First-principles data

At the r2SCAN+rVV10 level, H2O adsorbed on a full inhibitor layer of benzotriazole (bound by benzotriazole + OH* → C6H4N3* + H2O; 4.2 per nm²) on amorphous HfO2 film surface with an areal OH density of 6.7/nm² (supercell area of 1.19 nm²) (remark: this method missed its lab check on layers' densities and losses; one patch of a glass that a learned potential made) shows a molecular adsorption energy (negative if bound) of -1.08 eV.

At the optB88-vdW//r2SCAN+rVV10 level, H2 adsorbed on a full inhibitor layer of C6H6 (bound by C6H6 → C6H5* + ½ H2; 2.7 per nm²) on bare W(110) (1.48 nm² cell) (remark: r2SCAN+rVV10 missed its lab check on layers' densities and losses) shows a molecular adsorption energy (negative if bound) of -0.10 eV.

At the r2SCAN+rVV10 level, HfCl4 adsorbed on a full inhibitor layer of (dimethylamino)trimethylsilane (bound by SiMe3(NMe2) → SiC3H9* + C2H6N*; 1.1 per nm²), less one molecule per cell, on (0001)-oriented Ru with a (2×2) superstructure of hcp-bound O (one O per four surface Ru atoms) (supercell area of 1.76 nm²) (remark: not checked against measurements) shows a molecular adsorption energy (negative if bound) of -3.02 eV.

At the r2SCAN+rVV10 level, Mo(CO)6 adsorbed on a full inhibitor layer of trichloro(propyl)silane (bound by Si(nPr)Cl3 → SiC3H7Cl2* + Cl*; 1.7 per nm²), less one molecule per cell, on bare TiN(100) (1.78 nm² cell) (remark: not checked against measurements; its electronic state is in doubt) shows a molecular adsorption energy (negative if bound) of -1.31 eV.